DFT-PBEsol predicts that HfZrN2 in C2 has a ΔEf of -1.98 eV atom⁻¹.
MACE-MPA-0 (machine-learned potential) gives NbCrN2 in P-6m2 a ΔEf of -0.64 eV atom⁻¹.
WC predicts that Al1 Ga3 N2 Sb2 in Cm (remark: doubtful: it includes the strain energy of another functional's geometry) has a ΔEf of -0.08 eV atom⁻¹.
PBE+D3(BJ) predicts that B2 N1 P1 in Cmm2 has a ΔEf of -0.23 eV atom⁻¹.
PBE+D3 predicts that Au1 Si3 Sr1 in I4mm has a ΔEf of -0.40 eV atom⁻¹.
WC gives Al4 Ga1 Sb5 in Cm (remark: doubtful: it includes the strain energy of another functional's geometry) a ΔEf of -0.14 eV atom⁻¹.
DFT-PBE gives Mg5 S3 Te2 in R3m a ΔEf of -1.15 eV atom⁻¹.
LAK predicts that Mo3 Re1 Se8 in Imm2 (remark: doubtful: it includes the strain energy of another functional's geometry) has a ΔEf of -0.50 eV atom⁻¹.